Simulation summary

Within DFT-LDA, Cs2TeN2 [R-3m] (remark: without LO-TO splitting) is found to have a highest phonon wavenumber at q = 0 (without LO–TO splitting) of 2278 cm-1.